Computed values

DFT-r2SCAN gives interstitial Rh in zinc-blende GaAs (space group F-43m) (in its lowest form at each charge) an acceptor level (0/-) above E_v of 0.73 eV, a pressure coefficient of ε(0/-1) − E_V of 7 meV/GPa and a linear pressure coefficient of E_CBM − ε(0/-1) of 104 meV/GPa.

r2SCAN+rVV10 on r2SCAN geometries gives an interstitial Fe atom in amorphous hydrogenated silicon nitride, a-SiN:H, containing 20 at.% H (energetically preferred site of each cell, arithmetic mean over cells) (remark: not checked against measurements; the glass is a bond-switching model; the guest binds to a flaw of the glass in some cells; inside a band) a triple donor level (3+/2+) above E_v of -0.53 eV.

r2SCAN+rVV10 predicts that substitutional defect Sb_S in an unsupported 1T-ZrS2 sheet one monolayer thick (remark: such values missed their lab check) has a double donor level (2+/+) above E_v of 0.60 eV, a double donor level (2+/+) below E_c of 0.93 eV, a charge-state transition energy E(+2/+1) on the absolute vacuum scale of -6.20 eV, a donor level (+/0) above E_v of 0.89 eV, a donor level (+/0) below E_c of 0.64 eV and a charge-state transition energy E(+1/0) on the absolute vacuum scale of -5.91 eV.

r2SCAN+rVV10 with HSE06 band edges gives the point defect Sc(Sb) in stibnite diantimony trisulfide (space group Pnma, No. 62) (4c Wyckoff site, 5 S neighbors, mean distance 2.70 Å) (remark: less sure for a partly filled d or f shell) a transition level (2+/0) above E_v of 0.41 eV, a transition level (2+/0) below E_c of 1.42 eV, a transition level (0/2-) above E_v of 1.44 eV and a transition level (0/2-) below E_c of 0.39 eV.

DFT-r2SCAN predicts that a nearest-neighbor C(Ge)–V(Ge) pair in diamond-cubic germanium (space group Fd-3m, No. 227) (ground-state structure at each charge state q) (remark: the spin is unsure) has an acceptor level (0/-) above E_v of 0.04 eV, a pressure coefficient of ε(0/-1) − E_V of 0 meV/GPa and a linear pressure coefficient of E_CBM − ε(0/-1) of 47 meV/GPa.

HISS predicts that N on C's site next to interstitial N in 4H-SiC (space group P63mc) (on the hexagonal site of C, net spin 1 μB at charge +1 and 0 μB at charge 0, in a metastable form at charge +1) (remark: this method missed its lab check) has a donor level (+/0) above E_v of 0.44 eV and a donor level (+/0) below E_c of 3.24 eV.

DD-RSH-CAM gives the point defect Ir(Cd) in wurtzite cadmium(II) selenide (remark: spin-orbit coupling matters here, and is left out; less sure for a partly filled d or f shell) a donor level (+/0) above E_v of 0.72 eV and a donor level (+/0) below E_c of 1.39 eV.

DFT-HSE06 gives interstitial Pd in As2Se3 (space group C2/m) (remark: a lower state may be missing; may be too deep; less sure for a partly filled d or f shell; a charge may not be stable; this method missed its lab check) a transition level (2+/0) above E_v of 0.19 eV and a transition level (2+/0) below E_c of 0.84 eV.

DFT-HSE06 gives a nearest-neighbor C(Si)–Mg(Si) pair in alpha-quartz silicon(IV) oxide (space group P3221, No. 154) (ground-state structure at each charge state q) (remark: not checked against measurements) an acceptor level (0/-) above E_v of 2.36 eV.

DFT-HSE06 predicts that Re on Hf's site in monoclinic HfO2 (space group P21/c) (remark: spin-orbit coupling matters here, and is left out; less sure for a partly filled d or f shell; the host's gap may be too narrow) has a transition level (-/4-) above E_v of 5.02 eV and a transition level (-/4-) below E_c of 0.70 eV.

HISS predicts that the point defect V(O) in wurtzite beryllium monoxide (overall spin moment 1 μB when the defect charge is -1, 0 μB when it is -2) (remark: one charge is never the lowest (negative U); this method missed its lab check) has a double acceptor level (-/2-) above E_v of 9.03 eV and a double acceptor level (-/2-) below E_c of 1.81 eV.

PBEsol on r2SCAN geometries predicts that an extra Mn atom in amorphous InGaZnO4 (mean over cells' lowest sites) (remark: not checked against measurements; a learned potential made the glass) has a transition level (4+/3+) above E_v of 0.54 eV.

DFT-r2SCAN predicts that a nearest-neighbor Zn(Al)–H(i) pair in wurtzite aluminium nitride (M_tot = 0 μ_B at q = 0, M_tot = 1 μ_B at q = -1, metastable state at q = 0) (remark: one charge is never the lowest (negative U); this method missed its lab check) has an acceptor level (0/-) above E_v of 4.56 eV and an acceptor level (0/-) below E_c of 0.35 eV.

DD-RSH-CAM predicts that the point defect Ta(Si) in β-trisilicon tetranitride (remark: spin-orbit coupling matters here, and is left out; less sure for a partly filled d or f shell; a charge may not be stable; the carriers may be the host's own; this method missed its lab check) has a transition level (3-/4-) above E_v of 6.26 eV and a transition level (3-/4-) below E_c of 0.61 eV.

r2SCAN with HSE06 band edges gives a substitutional vanadium impurity at the Ta site in anosovite-type tritantalum pentanitride (site 8f (6 × N, mean bond length 2.09 Å)) (remark: less sure for a partly filled d or f shell; a charge may not be stable; this method missed its lab check) an acceptor level (0/-) above E_v of 1.69 eV, an acceptor level (0/-) below E_c of 0.58 eV, a double acceptor level (-/2-) above E_v of 1.88 eV and a double acceptor level (-/2-) below E_c of 0.39 eV.

r2SCAN+rVV10 with HSE06 band edges + a hydrogenic model with r2SCAN's band mass predicts that the point defect Al(Pb) in rocksalt lead monoselenide (space group Fm-3m, No. 225) (remark: spin-orbit coupling matters here, and is left out; this method missed its lab check) has a donor level (+/0) above E_v of 0.72 eV and a donor level (+/0) below E_c of 0.00 eV.

DD-PBE0 on r2SCAN geometries gives a-SiOₓ, x = 1.5, with a single W interstitial (energetically preferred site of each cell, arithmetic mean over cells) (remark: not checked against measurements; the glass is a bond-switching model) a double donor level (2+/+) above E_v of 1.41 eV and a donor level (+/0) above E_v of 2.02 eV.

HISS gives the point defect N(S) in zincblende zinc monosulfide (space group F-43m, No. 216) (overall spin moment 0 μB when the defect charge is +1, 1 μB when it is 0) (remark: it has rearranged away from the named sites; this method missed its lab check) a donor level (+/0) above E_v of 0.24 eV and a donor level (+/0) below E_c of 3.68 eV.

DFT-HSE06 gives a nearest-neighbor Ge(Ga)–N(i) pair in wurtzite gallium mononitride (space group P63mc, No. 186) (overall spin moment 1 μB when the defect charge is +1, 0 μB when it is 0) a donor level (+/0) above E_v of 1.81 eV and a donor level (+/0) below E_c of 1.40 eV.

G0W0 from r2SCAN + r2SCAN+rVV10 relaxation energies predicts that the point defect Pt(i) in antimonselite (diantimony triselenide) (remark: a lower state may be missing; spin-orbit coupling matters here, and is left out; less sure for a partly filled d or f shell; not converged with the cell's size; not checked against measurements) has a transition level (4+/2+) above E_v of 0.49 eV and a transition level (0/2-) above E_v of 0.85 eV.

dielectric-dependent range-separated hybrid r2SCAN predicts that the Cl adatom at the Se surface of suspended single-layer Janus 2H-MoSSe (remark: such values missed their lab check) has a donor level (+/0) above E_v of 0.28 eV, a donor level (+/0) below E_c of 2.32 eV, a charge-state transition energy E(+1/0) on the absolute vacuum scale of -6.06 eV, an acceptor level (0/-) above E_v of 1.16 eV, an acceptor level (0/-) below E_c of 1.43 eV and a charge-state transition energy E(0/-1) on the absolute vacuum scale of -5.18 eV.

r2SCAN with HSE06 band edges gives Zr on Mg's site in MgZn3Se4 (space group P-43m) (an ordered alloy) (remark: less sure for a partly filled d or f shell; the host's gap may be too narrow) a double donor level (2+/+) above E_v of 1.57 eV, a double donor level (2+/+) below E_c of 1.07 eV, a donor level (+/0) above E_v of 2.37 eV and a donor level (+/0) below E_c of 0.27 eV.

DFT-r2SCAN gives the point defect Rh(In) in zincblende indium monophosphide (overall spin moment 1 μB when the defect charge is +1, 2 μB when it is 0) (remark: the spin is unsure; this method missed its lab check) a donor level (+/0) above E_v of 0.42 eV and a donor level (+/0) below E_c of 0.61 eV.

DD-r2SCAN predicts that a nearest-neighbor Sr(Hf)–Ti(Hf) pair in ordered Hf0.5Zr0.5O2 (space group Pc, No. 7) (chemically ordered alloy, most stable configuration at every charge state) (remark: the pair may not be bound; not checked against measurements) has a triple acceptor level (2-/3-) above E_v of 4.55 eV, a pressure coefficient of ε(-2/-3) − E_V of 25 meV/GPa and a linear pressure coefficient of E_CBM − ε(-2/-3) of -11 meV/GPa.

G0W0 from r2SCAN + r2SCAN relaxation energies gives the point defect B(i) in zincblende gallium monophosphide (space group F-43m, No. 216) (remark: a charge may not be stable; a lower state may be missing; not converged with the cell's size; not checked against measurements) a transition level (3+/+) above E_v of 0.09 eV.

r2SCAN+rVV10 on r2SCAN geometries predicts that an Ba atom dissolved interstitially in amorphous Si2N2O (energetically preferred site of each cell, arithmetic mean over cells) (remark: not checked against measurements; a learned potential made the glass; the guest binds to a flaw of the glass in some cells; a charge between them is left out, as it didn't stay on the guest) has a transition level (2+/0) above E_v of 1.66 eV.

HISS predicts that the point defect Au(Al) in α-aluminum(III) oxide (space group R-3c, No. 167) (overall spin moment 1 μB when the defect charge is +1, 2 μB when it is 0) (remark: this method missed its lab check) has a donor level (+/0) above E_v of 2.94 eV and a donor level (+/0) below E_c of 6.51 eV.

DD-r2SCAN gives a vacancy of Se next to a vacancy of Se in zinc-blende ZnSe (space group F-43m) (in its lowest form at each charge) (remark: the pair may not be bound; not checked against measurements) a transition level (4+/2+) above E_v of 0.65 eV, a pressure coefficient of ε(+4/+2) − E_V of -151 meV/GPa and a linear pressure coefficient of E_CBM − ε(+4/+2) of 221 meV/GPa.

DD-r2SCAN gives the point defect Cu(La) in hexagonal lanthanum sesquioxide (overall spin moment 1 μB when the defect charge is +1, 0 μB when it is 0) (remark: it has rearranged away from the named sites; the same atoms are lower as another defect; the host itself traps this carrier about as well) a donor level (+/0) above E_v of 1.20 eV and a donor level (+/0) below E_c of 4.83 eV.

DD-r2SCAN gives the point defect C(i) in monoclinic zirconium(IV) oxide (space group P21/c, No. 14) (overall spin moment 1 μB when the defect charge is +1, 0 μB when it is 0) (remark: one charge is never the lowest (negative U)) a donor level (+/0) above E_v of 4.07 eV and a donor level (+/0) below E_c of 1.94 eV.

r2SCAN with HSE06 band edges + a polaron self-interaction correction gives Cd on Zr's site in ZrSiO4 (space group I41/amd) (remark: a charge may not be stable; the host's gap may be too narrow; the carriers probably lie mostly on the host's atoms) a double acceptor level (-/2-) above E_v of 1.42 eV and a double acceptor level (-/2-) below E_c of 5.03 eV.

DD-RSH-CAM gives Rh on Al's site in Ga3AlP4 (space group P-43m) (an ordered alloy) (remark: less sure for a partly filled d or f shell; a lower state may be missing) a transition level (+/-) above E_v of 0.88 eV and a transition level (+/-) below E_c of 1.50 eV.